Simulation summary

We ran r2SCAN+SOC on Ag5CuSn6 [R-3, no. 148] (remark: doubtful: the cell and its end members may not have kept one structure) and found that its mixing energy relative to SnCu and SnAg in the P63/mmc structure is 7.156 meV atom⁻¹.